Relaxed structures from a DFT study of these cases:
- an N vacancy with added S near the interface of SiO2 on the polar faces of GaN
- an N vacancy near the interface of SiO2 on the polar faces of GaN

They can include metastable forms and reference structures, such as a clean host or a free molecule. Learned potentials proposed many of the starting structures, and made any amorphous part.

A periodic cell (Ga79H6N74O73SSi33, charge +1), relaxed in r2SCAN:
266
Lattice="11.4786 0 0 -0.4415 11.4701 0 0.483 -0.349 25.1699" pbc="T T T"
N 2.304 8.861 0.431
N 8.461 7.213 0.508
N 4.599 11.128 0.591
N 9.385 4.193 0.697
N 6.254 4.895 0.74
N 3.228 5.747 0.707
N 0.122 6.49 0.711
N 5.415 8.028 0.676
N 1.017 3.479 0.843
N 10.712 9.573 0.822
N 7.726 10.369 0.839
N 1.89 0.472 0.851
N 10.321 1.2 0.899
N 7.203 1.938 0.889
N 4.116 2.737 0.963
Ga 1.886 7.074 1.248
Ga 10.257 7.745 1.241
Ga 4.076 9.364 1.199
Ga 3.724 0.896 1.332
Ga 11.128 4.748 1.348
Ga 8.02 5.443 1.257
Ga 7.203 8.562 1.312
Ga 1.032 10.101 1.309
Ga 6.761 0.127 1.369
Ga 8.983 2.44 1.425
Ga 2.769 4.011 1.425
Ga 5.003 6.218 1.354
Ga 0.568 1.717 1.494
Ga 5.888 3.198 1.513
Ga 9.46 10.903 1.48
N 1.91 7.057 3.238
N 10.26 7.785 3.24
N 4.099 9.33 3.208
N 6.761 0.133 3.336
N 3.688 0.901 3.323
N 11.157 4.73 3.312
N 8.07 5.503 3.256
N 4.997 6.267 3.3
N 7.199 8.547 3.274
N 1.031 10.081 3.276
N 0.591 1.688 3.42
N 8.962 2.442 3.384
N 5.881 3.199 3.431
N 2.776 3.989 3.365
N 9.428 10.857 3.408
Ga 1.922 0.388 3.949
Ga 9.388 4.242 3.946
Ga 3.228 5.784 3.93
Ga 0.134 6.529 3.877
Ga 8.516 7.269 3.921
Ga 5.419 8.061 3.898
Ga 2.359 8.826 3.913
Ga 10.751 9.554 3.926
Ga 4.555 11.09 3.942
Ga 10.298 1.177 4.017
Ga 7.202 1.909 4
Ga 4.096 2.689 3.982
Ga 1.01 3.484 3.987
Ga 6.322 5.006 3.96
Ga 7.646 10.33 3.95
N 1.91 0.389 5.913
N 7.194 1.922 5.947
N 4.098 2.7 5.94
N 1.014 3.468 5.93
N 9.392 4.235 5.906
N 6.313 5.005 5.916
N 3.252 5.774 5.885
N 0.152 6.522 5.857
N 8.52 7.279 5.904
N 5.433 8.057 5.879
N 2.365 8.835 5.884
N 10.761 9.571 5.887
N 7.653 10.337 5.915
N 4.564 11.095 5.915
N 10.303 1.162 5.975
Ga 3.671 0.9 6.529
Ga 8.96 2.446 6.54
Ga 5.876 3.219 6.543
Ga 2.776 4.004 6.527
Ga 11.162 4.741 6.511
Ga 8.067 5.488 6.546
Ga 1.927 7.043 6.486
Ga 10.309 7.798 6.485
Ga 7.188 8.568 6.524
Ga 9.428 10.82 6.546
Ga 6.772 0.135 6.558
Ga 0.609 1.676 6.554
Ga 5.005 6.282 6.557
Ga 4.126 9.319 6.555
Ga 1.031 10.087 6.551
N 1.954 7.047 8.423
N 10.313 7.802 8.449
N 6.788 0.138 8.525
N 3.668 0.907 8.486
N 0.627 1.673 8.534
N 8.953 2.434 8.485
N 5.872 3.229 8.503
N 2.758 4.025 8.473
N 11.154 4.728 8.467
N 8.057 5.477 8.529
N 5.028 6.284 8.539
N 7.202 8.574 8.505
N 4.147 9.321 8.542
N 1.031 10.092 8.537
N 9.448 10.799 8.515
Ga 10.294 1.151 9.039
Ga 4.072 2.73 9.044
Ga 0.189 6.524 8.995
Ga 8.542 7.282 8.951
Ga 7.185 1.943 9.134
Ga 1.016 3.491 9.124
Ga 9.401 4.201 9.13
Ga 2.353 8.8 9.12
Ga 4.567 11.14 9.108
Ga 1.944 0.388 9.181
Ga 6.286 4.982 9.233
Ga 3.25 5.782 9.159
Ga 5.477 8.042 9.208
Ga 10.771 9.538 9.209
Ga 7.684 10.343 9.189
N 10.31 1.127 10.948
N 3.992 2.756 10.93
N 0.305 6.492 10.866
N 7.153 1.971 11.094
N 0.958 3.481 11.144
N 9.411 4.124 11.088
N 3.291 5.774 11.086
N 2.367 8.816 11.073
N 7.726 10.415 11.148
N 4.544 11.178 11.088
N 10.847 9.486 11.247
N 1.967 0.417 11.282
N 6.206 4.921 11.277
S 8.505 7.279 11.275
N 5.448 8.09 11.261
Ga 0.543 1.656 11.508
Ga 4.093 9.388 11.473
Ga 11.139 4.839 11.604
Ga 6.785 0.209 11.742
Ga 3.767 1.058 11.742
Ga 8.979 2.326 11.699
Ga 5.705 3.093 11.724
Ga 2.762 4.021 11.776
Ga 1.986 7.002 11.772
Ga 10.666 7.639 11.841
Ga 9.544 10.85 11.767
Ga 7.984 5.126 11.891
Ga 1.116 10.069 11.921
Ga 4.939 6.279 11.996
Ga 7.037 8.858 12.072
O 10.711 6.017 13.099
O 4.903 2.024 13.197
H 2.744 3.954 13.299
H 1.716 6.956 13.274
O 10.713 -0.008 13.356
O 6.078 11.132 13.425
O 8.886 1.906 13.451
O 8.263 5.171 13.643
O 1.42 9.69 13.653
O 4.79 6.376 13.812
O 7.391 8.938 13.836
Si 9.711 0.83 14.343
Si 9.683 5.537 14.298
Si 6.947 10.344 14.543
Si 4.971 2.419 14.809
O 6.082 3.617 14.861
O 3.152 8.081 14.935
O 10.24 4.224 15.007
Si 2.324 9.475 14.961
O 3.423 10.683 14.977
O 8.246 11.215 14.991
Si 3.907 6.662 15.149
O 3.525 2.921 15.304
O 2.786 5.471 15.321
O 9.628 6.816 15.28
O 10.571 1.626 15.461
O 5.415 1.178 15.729
O 1.017 3.401 15.74
O 5.919 10.172 15.783
Si 10.923 3.125 15.974
Si 2.504 4 15.951
O 7.359 5.839 16.016
Si 4.603 11.089 16.021
Si 6.79 4.304 16.161
O 1.456 9.534 16.302
Si 8.508 6.934 16.439
O 4.759 6.754 16.561
O 7.929 3.295 16.694
O 8.158 8.507 16.652
O 10.442 9.891 16.88
O 5.629 4.418 17.291
O 10.359 3.272 17.501
O 2.68 4.093 17.529
Si 0.437 9.604 17.529
Si 8.966 9.639 17.509
O 4.08 10.863 17.523
O 8.027 10.937 17.712
Si 5.267 5.901 17.872
O 9.114 6.452 17.858
Si 8.816 3.168 18.059
O 0.473 8.185 18.328
O 0.874 10.813 18.535
O 6.607 6.401 18.683
O 8.524 1.792 18.835
Si 2.737 4.86 18.935
Si 7.946 0.295 19.016
O 4.077 5.781 18.953
O 9.318 9.17 19.024
Si 4.802 -0.148 19.053
O 6.354 0.273 19.143
O 8.369 4.342 19.092
O 1.448 5.813 19.147
Si 8.142 5.949 19.063
O 3.943 1.198 19.325
Si 0.974 7.296 19.59
O 2.818 3.667 20.001
O 3.97 10.068 20.023
Si 1.141 -0.145 20.076
O 2.261 8.025 20.239
O 1.597 1.387 20.336
Si 3.063 2.114 20.339
Si 9.38 10.089 20.369
O 8.083 11.05 20.36
O 8.602 6.604 20.457
O 10.632 11.105 20.468
O 11.232 7.11 20.659
Si 2.826 9.368 20.944
O 1.605 10.423 21.062
Si 9.769 7.351 21.299
O 9.471 8.936 21.484
O 3.91 2.215 21.711
O 5.355 0.061 22.309
O 3.232 8.94 22.465
Si 4.825 1.487 22.808
O 9.667 6.745 22.825
O 5.734 8.966 23.387
O 4.931 4.484 23.491
O 11.074 4.581 23.536
O 1.115 7.65 23.509
O 6.042 2.245 23.578
O 9.777 2.225 23.617
O 8.372 4.419 23.63
O 2.333 5.046 23.552
O 6.977 6.564 23.647
O 1.131 1.199 23.728
Ga 5.607 10.709 23.749
O 7.795 -0.244 23.795
O 4.278 6.92 23.793
O 8.322 8.635 23.834
Si 2.282 8.704 23.776
O 9.921 10.652 23.821
Ga 0.765 5.898 23.912
Si 8.532 7.048 23.935
O 1.627 10.2 23.881
O 3.715 1.011 23.964
Si 9.798 3.766 24.038
Ga 6.611 4.012 23.954
Ga 10.865 0.895 24.089
Si 3.783 5.39 24.075
Si 5.74 7.567 24.07
Si 8.452 10.172 24.235
Si 2.313 0.278 24.258
H 7.659 1.559 25.032
H 1.51 3.073 24.989
H 11.143 9.344 24.975
H 4.686 2.416 25.117

A periodic cell (Ga79H6N74O73SSi33, charge +1), relaxed in r2SCAN:
266
Lattice="11.4786 0 0 -0.4415 11.4701 0 0.483 -0.349 25.1699" pbc="T T T"
N 2.294 8.85 0.433
N 8.452 7.202 0.505
N 4.586 11.114 0.593
N 9.373 4.182 0.696
N 6.243 4.882 0.743
N 3.216 5.735 0.707
N 0.112 6.481 0.709
N 5.404 8.014 0.677
N 1.877 0.46 0.848
N 1.004 3.467 0.842
N 10.7 9.561 0.822
N 7.713 10.355 0.838
N 10.308 1.19 0.9
N 7.189 1.926 0.891
N 4.101 2.725 0.963
Ga 10.245 7.733 1.241
Ga 4.065 9.35 1.203
Ga 3.71 0.883 1.333
Ga 11.116 4.738 1.346
Ga 8.007 5.433 1.257
Ga 1.874 7.062 1.251
Ga 7.191 8.549 1.312
Ga 1.019 10.089 1.309
Ga 6.748 0.113 1.37
Ga 8.969 2.429 1.425
Ga 2.755 3.999 1.426
Ga 4.99 6.205 1.357
Ga 0.555 1.704 1.494
Ga 5.872 3.185 1.515
Ga 9.447 10.89 1.48
N 1.893 7.043 3.241
N 10.243 7.771 3.24
N 4.082 9.316 3.211
N 6.742 0.119 3.337
N 3.67 0.887 3.324
N 11.14 4.717 3.309
N 8.052 5.49 3.255
N 4.977 6.253 3.303
N 7.181 8.533 3.274
N 1.014 10.066 3.275
N 0.574 1.674 3.419
N 8.943 2.429 3.384
N 5.859 3.185 3.433
N 2.758 3.975 3.365
N 9.409 10.843 3.408
Ga 9.371 4.23 3.944
Ga 3.209 5.767 3.935
Ga 0.116 6.514 3.881
Ga 8.498 7.256 3.921
Ga 5.4 8.046 3.901
Ga 2.34 8.812 3.917
Ga 10.734 9.539 3.926
Ga 7.627 10.316 3.949
Ga 4.535 11.076 3.945
Ga 1.905 0.373 3.951
Ga 10.28 1.163 4.015
Ga 7.182 1.895 3.999
Ga 4.074 2.674 3.988
Ga 0.992 3.47 3.986
Ga 6.302 4.992 3.961
N 1.889 0.372 5.912
N 7.166 1.906 5.945
N 4.069 2.683 5.948
N 0.991 3.452 5.926
N 9.371 4.223 5.903
N 6.289 4.989 5.916
N 3.227 5.753 5.891
N 0.129 6.504 5.862
N 8.499 7.266 5.905
N 5.409 8.04 5.883
N 2.341 8.819 5.889
N 10.741 9.553 5.886
N 7.628 10.322 5.914
N 4.54 11.081 5.92
N 10.279 1.146 5.972
Ga 3.645 0.882 6.541
Ga 8.934 2.434 6.529
Ga 5.847 3.204 6.544
Ga 2.745 3.984 6.543
Ga 11.143 4.719 6.519
Ga 8.044 5.474 6.542
Ga 1.905 7.026 6.49
Ga 10.288 7.782 6.486
Ga 7.164 8.553 6.524
Ga 9.405 10.802 6.538
Ga 6.747 0.12 6.56
Ga 0.588 1.661 6.551
Ga 4.979 6.263 6.56
Ga 4.102 9.305 6.559
Ga 1.008 10.073 6.557
N 1.929 7.027 8.426
N 6.759 0.123 8.53
N 3.636 0.886 8.501
N 0.599 1.651 8.517
N 8.919 2.427 8.467
N 5.837 3.214 8.503
N 2.714 3.999 8.493
N 11.134 4.699 8.476
N 8.027 5.466 8.523
N 4.994 6.263 8.543
N 10.291 7.783 8.454
N 7.175 8.56 8.506
N 4.12 9.306 8.548
N 1.004 10.079 8.545
N 9.422 10.777 8.506
Ga 8.515 7.267 8.946
Ga 10.267 1.142 9.006
Ga 0.166 6.497 8.995
Ga 7.157 1.934 9.124
Ga 4.039 2.711 9.053
Ga 9.372 4.191 9.12
Ga 2.323 8.782 9.118
Ga 4.538 11.124 9.12
Ga 1.902 0.383 9.21
Ga 0.974 3.439 9.173
Ga 6.259 4.964 9.231
Ga 3.216 5.756 9.169
Ga 5.448 8.022 9.203
Ga 10.747 9.522 9.204
Ga 7.66 10.33 9.182
N 10.246 1.121 10.888
N 3.958 2.735 10.94
N 0.282 6.464 10.865
N 7.12 1.966 11.082
N 9.375 4.127 11.073
N 3.254 5.742 11.101
N 2.338 8.789 11.07
N 4.522 11.153 11.12
N 0.898 3.402 11.204
N 7.706 10.402 11.151
N 1.925 0.4 11.28
N 6.181 4.904 11.274
S 8.483 7.264 11.27
N 5.421 8.067 11.253
N 10.825 9.478 11.282
Ga 4.062 9.357 11.47
Ga 11.113 4.805 11.607
Ga 6.766 0.205 11.731
Ga 3.723 1.037 11.743
Ga 0.433 1.554 11.701
Ga 8.944 2.328 11.656
Ga 5.671 3.08 11.729
Ga 9.537 10.872 11.72
Ga 2.709 3.98 11.795
Ga 1.955 6.978 11.776
Ga 10.644 7.615 11.839
Ga 7.954 5.113 11.896
Ga 1.117 10.057 11.926
Ga 4.913 6.252 11.989
Ga 7.017 8.832 12.049
O 10.694 6.01 13.091
O 10.95 0.302 13.206
O 4.886 2.052 13.215
H 2.713 3.945 13.319
H 1.673 6.985 13.278
O 8.967 2.002 13.438
O 6.637 -0.14 13.473
O 8.248 5.185 13.646
O 1.491 9.773 13.664
O 4.82 6.359 13.807
O 7.321 8.976 13.813
Si 9.839 0.94 14.282
Si 9.666 5.56 14.297
Si 7.045 10.429 14.503
Si 4.977 2.463 14.818
O 8.489 11.159 14.795
O 6.093 3.659 14.864
O 3.209 8.107 14.877
O 10.227 4.27 15.041
Si 2.408 9.512 14.955
O 3.545 10.684 14.974
Si 3.943 6.686 15.134
O 3.532 2.968 15.316
O 2.802 5.521 15.325
O 9.627 6.862 15.252
O 10.617 1.684 15.481
O 5.423 1.248 15.769
O 1.028 3.478 15.754
O 6.083 10.324 15.803
Si 10.942 3.19 16
Si 2.522 4.054 15.96
O 7.379 5.881 16.017
Si 4.698 11.139 16.029
Si 6.807 4.344 16.16
O 1.553 9.553 16.308
Si 8.53 6.977 16.434
O 4.787 6.8 16.548
O 7.946 3.336 16.697
O 8.207 8.556 16.651
O 10.526 9.887 16.859
O 5.651 4.465 17.294
O 10.376 3.321 17.524
O 2.705 4.144 17.535
Si 0.516 9.602 17.523
Si 9.048 9.672 17.499
O 4.157 10.856 17.518
O 8.149 11.003 17.686
O 9.142 6.486 17.848
Si 5.294 5.953 17.865
Si 8.828 3.215 18.066
O 0.536 8.178 18.313
O 0.937 10.807 18.539
O 6.633 6.462 18.67
O 8.542 1.84 18.842
Si 2.785 4.892 18.948
O 4.106 5.84 18.949
Si 8.016 0.323 18.999
O 9.39 9.204 19.016
Si 4.87 -0.158 19.052
O 6.425 0.252 19.123
O 8.374 4.389 19.094
Si 8.162 5.998 19.054
O 1.487 5.821 19.2
O 4.017 1.192 19.331
Si 1.008 7.312 19.605
O 2.916 3.684 19.989
O 4.033 10.058 20.023
Si 1.205 -0.12 20.068
O 1.647 1.423 20.284
Si 3.125 2.124 20.322
O 2.278 8.062 20.258
O 8.155 11.085 20.344
O 8.619 6.652 20.447
Si 9.444 10.116 20.367
O 10.703 11.12 20.478
O 11.25 7.137 20.657
Si 2.875 9.394 20.957
O 1.689 10.488 21.07
Si 9.789 7.377 21.301
O 9.505 8.964 21.486
O 3.931 2.212 21.716
O 5.358 0.049 22.313
O 3.251 8.952 22.483
Si 4.828 1.473 22.816
O 9.67 6.751 22.819
O 5.738 8.953 23.391
O 4.925 4.471 23.494
O 11.063 4.576 23.536
O 1.126 7.635 23.495
O 6.04 2.231 23.594
O 9.769 2.218 23.613
O 8.364 4.414 23.628
O 2.326 5.03 23.551
O 6.973 6.554 23.645
O 1.122 1.188 23.726
O 7.786 -0.253 23.797
O 4.271 6.907 23.791
O 8.32 8.627 23.826
Si 2.282 8.697 23.778
O 9.912 10.646 23.824
Ga 5.599 10.693 23.756
Ga 0.761 5.888 23.911
Si 8.529 7.041 23.93
O 1.61 10.186 23.881
O 3.707 0.993 23.96
Si 9.789 3.759 24.037
Ga 6.604 4.001 23.958
Ga 10.855 0.888 24.09
Si 3.775 5.377 24.076
Si 5.734 7.553 24.072
Si 8.443 10.163 24.234
Si 2.303 0.265 24.255
H 7.641 1.547 25.034
H 1.498 3.061 24.988
H 11.131 9.334 24.975
H 4.672 2.404 25.118

A periodic cell (Ga79H6N74O73SSi33, charge +1), relaxed in r2SCAN:
266
Lattice="11.4786 0 0 -0.4415 11.4701 0 0.483 -0.349 25.1699" pbc="T T T"
N 2.303 8.9 0.431
N 8.466 7.258 0.506
N 4.605 11.167 0.587
N 9.387 4.236 0.698
N 6.256 4.939 0.738
N 3.228 5.79 0.715
N 0.122 6.531 0.717
N 5.418 8.069 0.679
N 1.022 3.527 0.847
N 10.72 9.618 0.823
N 7.733 10.405 0.827
N 1.896 0.515 0.85
N 10.326 1.243 0.898
N 7.207 1.981 0.881
N 4.119 2.785 0.96
Ga 10.261 7.79 1.24
Ga 4.079 9.405 1.196
Ga 3.733 0.941 1.323
Ga 8.022 5.487 1.254
Ga 1.885 7.116 1.251
Ga 7.207 8.604 1.31
Ga 1.038 10.145 1.313
Ga 6.77 0.168 1.356
Ga 8.987 2.484 1.421
Ga 2.772 4.056 1.435
Ga 11.129 4.792 1.352
Ga 5.005 6.259 1.357
Ga 0.573 1.763 1.489
Ga 5.893 3.243 1.508
Ga 9.464 10.945 1.475
N 1.914 7.109 3.241
N 10.266 7.838 3.24
N 4.104 9.38 3.209
N 6.769 0.185 3.326
N 3.698 0.956 3.316
N 11.162 4.785 3.317
N 8.076 5.556 3.255
N 4.999 6.317 3.306
N 7.205 8.598 3.271
N 1.039 10.132 3.28
N 0.598 1.746 3.415
N 8.968 2.498 3.379
N 5.888 3.252 3.426
N 2.782 4.045 3.375
N 9.432 10.91 3.403
Ga 1.932 0.446 3.938
Ga 9.394 4.298 3.948
Ga 3.231 5.842 3.94
Ga 0.14 6.585 3.881
Ga 8.523 7.323 3.921
Ga 5.427 8.112 3.896
Ga 2.365 8.874 3.917
Ga 10.755 9.607 3.924
Ga 7.651 10.382 3.944
Ga 4.563 11.143 3.933
Ga 10.304 1.233 4.005
Ga 7.21 1.962 3.993
Ga 4.106 2.742 3.979
Ga 1.013 3.541 3.991
Ga 6.329 5.058 3.959
N 1.923 0.459 5.899
N 7.204 1.983 5.939
N 4.113 2.762 5.937
N 1.018 3.538 5.938
N 9.404 4.301 5.91
N 6.323 5.066 5.917
N 3.252 5.845 5.904
N 0.16 6.589 5.863
N 8.53 7.342 5.904
N 5.446 8.114 5.88
N 2.373 8.884 5.896
N 10.767 9.633 5.884
N 7.656 10.396 5.907
N 4.574 11.156 5.908
N 10.31 1.228 5.96
Ga 3.684 0.963 6.52
Ga 0.614 1.738 6.542
Ga 8.969 2.51 6.534
Ga 5.892 3.28 6.545
Ga 2.789 4.062 6.517
Ga 11.17 4.818 6.528
Ga 1.918 7.101 6.521
Ga 10.316 7.86 6.493
Ga 7.2 8.627 6.526
Ga 4.141 9.38 6.543
Ga 1.041 10.157 6.525
Ga 9.43 10.891 6.529
Ga 6.783 0.199 6.554
Ga 8.078 5.554 6.551
Ga 5.017 6.342 6.556
N 6.8 0.21 8.519
N 3.688 0.98 8.477
N 0.635 1.746 8.517
N 8.962 2.506 8.474
N 5.896 3.295 8.506
N 2.78 4.087 8.463
N 11.167 4.827 8.491
N 8.072 5.549 8.528
N 5.039 6.344 8.549
N 1.931 7.11 8.498
N 10.319 7.88 8.453
N 7.209 8.638 8.507
N 4.167 9.388 8.532
N 1.054 10.179 8.498
N 9.445 10.886 8.486
Ga 10.299 1.229 9.032
Ga 4.099 2.797 9.041
Ga 8.552 7.353 8.978
Ga 7.207 2.009 9.147
Ga 1.029 3.567 9.101
Ga 9.413 4.266 9.136
Ga 3.273 5.828 9.135
Ga 0.138 6.613 9.098
Ga 2.372 8.908 9.074
Ga 4.585 11.211 9.102
Ga 1.96 0.469 9.157
Ga 6.315 5.046 9.242
Ga 5.487 8.106 9.212
Ga 10.781 9.64 9.166
Ga 7.694 10.412 9.178
N 10.324 1.229 10.946
N 4.027 2.841 10.925
N 0.204 6.635 11.05
N 7.175 2.029 11.116
N 0.995 3.561 11.075
N 9.43 4.183 11.066
N 3.286 5.843 11.12
N 2.386 8.925 11.064
N 10.872 9.665 11.103
N 7.733 10.476 11.135
N 4.559 11.247 11.075
N 1.997 0.512 11.265
N 6.239 4.992 11.289
S 8.572 7.34 11.279
N 5.447 8.142 11.266
Ga 0.569 1.753 11.449
Ga 1.97 7.118 11.425
Ga 4.13 9.47 11.499
Ga 3.793 1.136 11.736
Ga 8.999 2.406 11.739
Ga 5.735 3.159 11.736
Ga 11.156 4.848 11.684
Ga 9.557 10.941 11.713
Ga 6.802 0.262 11.76
Ga 2.76 4.056 11.78
Ga 8.036 5.205 11.899
Ga 1.086 10.193 11.89
Ga 4.975 6.333 12.012
Ga 7.079 8.888 12.04
Ga 10.658 7.975 12.057
O 4.894 2.024 13.18
O 10.715 -0.066 13.345
H 2.741 3.975 13.295
O 11.111 5.274 13.428
O 6.051 11.119 13.416
O 8.939 1.879 13.469
O 8.419 5.055 13.613
H 10.638 8.066 13.567
O 1.418 9.639 13.572
O 4.786 6.265 13.818
O 7.331 8.907 13.818
Si 9.73 0.765 14.352
Si 9.824 5.249 14.391
Si 6.919 10.315 14.53
Si 4.925 2.37 14.807
O 3.05 7.933 14.763
O 6.082 3.519 14.892
Si 2.292 9.371 14.891
O 3.425 10.54 14.929
O 8.226 11.17 14.969
Si 3.864 6.565 15.125
O 3.454 2.861 15.251
O 2.728 5.391 15.298
O 9.732 6.615 15.282
O 9.947 4.018 15.396
O 10.601 1.467 15.521
O 5.316 1.103 15.711
O 0.926 3.351 15.826
O 5.906 10.138 15.783
Si 2.436 3.924 15.943
O 7.4 5.703 16.009
Si 4.556 11.007 16.001
Si 10.863 2.945 16.144
Si 6.796 4.189 16.203
O 1.447 9.406 16.248
Si 8.586 6.778 16.409
O 4.702 6.704 16.541
O 8.225 8.361 16.599
O 7.84 3.131 16.825
O 10.452 9.81 16.867
O 5.589 4.367 17.274
O 2.712 4.014 17.505
Si 0.45 9.522 17.497
Si 8.975 9.517 17.478
O 3.992 10.773 17.487
O 10.322 2.976 17.689
O 8.036 10.819 17.706
Si 5.247 5.848 17.853
O 9.127 6.317 17.866
Si 8.751 3.013 18.175
O 0.49 8.126 18.334
O 0.908 10.749 18.476
O 6.6 6.329 18.658
Si 2.732 4.786 18.907
O 4.062 5.723 18.943
Si 4.74 -0.248 19.018
Si 7.898 0.131 19.023
O 8.402 1.658 18.961
O 9.313 9.035 18.994
O 6.309 0.064 19.097
O 1.431 5.727 19.088
Si 8.129 5.858 19.065
O 8.336 4.246 19.157
O 3.954 1.142 19.298
Si 0.966 7.197 19.576
Si 1.113 -0.232 20.019
O 2.779 3.59 19.969
O 3.871 10 20.005
O 1.616 1.276 20.33
Si 3.061 2.045 20.313
O 2.255 7.888 20.269
Si 9.375 9.983 20.319
O 10.579 11.065 20.334
O 8.026 10.864 20.358
O 8.583 6.542 20.454
O 11.225 6.981 20.64
Si 2.757 9.274 20.935
O 1.481 10.267 21.023
Si 9.772 7.273 21.28
O 9.545 8.869 21.458
O 3.91 2.194 21.679
O 5.352 0.069 22.305
O 3.204 8.922 22.462
Si 4.832 1.503 22.792
O 9.659 6.723 22.827
O 5.736 8.995 23.387
O 6.052 2.269 23.549
O 4.916 4.493 23.509
O 11.083 4.601 23.543
O 1.076 7.699 23.535
O 9.776 2.255 23.623
O 8.368 4.437 23.632
O 2.328 5.097 23.557
O 1.14 1.244 23.732
O 6.983 6.597 23.653
Ga 5.617 10.736 23.744
O 7.803 -0.211 23.789
O 4.291 6.944 23.797
Si 2.263 8.738 23.783
O 8.345 8.67 23.806
O 9.933 10.69 23.811
Ga 6.607 4.035 23.946
Ga 0.754 5.936 23.916
Si 8.538 7.084 23.931
O 1.643 10.248 23.871
O 3.726 1.053 23.964
Si 9.798 3.797 24.039
Ga 10.874 0.932 24.086
Si 3.781 5.423 24.083
Si 5.745 7.598 24.074
Si 8.464 10.206 24.22
Si 2.323 0.323 24.258
H 7.666 1.604 25.024
H 1.516 3.128 24.992
H 11.15 9.386 24.975
H 4.677 2.469 25.113
